Simulation summary

KRbLi2ZrTe4 (No. 3) / PBEsol / hole mass (harmonic mean over directions) 0.604 m_e / shear modulus (Hill average) 7.38 GPa / Young's modulus (Hill average) 18.87 GPa / highest zone-centre vibration of the computed cell 372.2 cm⁻¹ / energy of mixing from Rb2Li2ZrTe4 and K2Li2ZrTe4 in the C222 structure 0.432 meV/atom / Poisson's ratio (Hill average) 0.278
In2Ga4P3Sb3 (No. 156) / HSE06 / calculated smallest direct gap 0.322 eV
CuInSn (No. 216) / WC / volume 21.5 Å³/atom
MoRh2Al3 (No. 123) / HSE06 / density of states within about 0.2 eV of the Fermi level 0.390 states/eV per atom / shear modulus (Hill average) 86.23 GPa / Young's modulus (Hill average) 226.9 GPa / elastic constant C11 306.2 GPa / elastic constant C12 181.5 GPa / elastic constant C13 143.3 GPa